DFT results

When Pd2CuAl3 (P-3m1) is calculated with r²SCAN, the formation energy per atom is -0.7 eV atom⁻¹.

When the magnesium zirconium titanium nitride MgZr2TiN4 (P4/mmm, #123) is calculated with a learned potential, on a structure that the potential relaxed and DFT didn't, the mean atomic volume of the structure optimised with a machine-learned potential and not with DFT is 10.92 Å^3/atom, the ΔEf with both energy and relaxation from an ML potential instead of DFT is -1.680 eV atom⁻¹ and the ΔE_MLIP vs. competing phases (MLIP-relaxed, not DFT-relaxed) is 42 meV per atom.